With DFT (r2SCAN), we obtain for an O atom (bonded to 1 In, 1 Ga and 1 Zn; 2.31 Å from the defect) at an O vacancy (charge +2; the missing O was bonded to 2 Ga and 2 Zn; nearest metals Zn at 1.8 Å, Zn at 2.5 Å, Ga at 2.5 Å, Ga at 2.6 Å and Zn at 3.5 Å) in amorphous InGaZnO4 of low density (5.24 g/cm³) (remark: not checked against measurements; a learned potential made the glass; includes a lasting rearrangement of the glass; without the cell's charged background, about 0.2 eV higher per unit of positive charge; with the core hole its sign may differ) an initial-state ΔBE(O 1s) vs. the O mean in the defect-free film of 0.53 eV and an O 1s BE shift (initial state only, same atom, defective minus pristine) of 0.46 eV.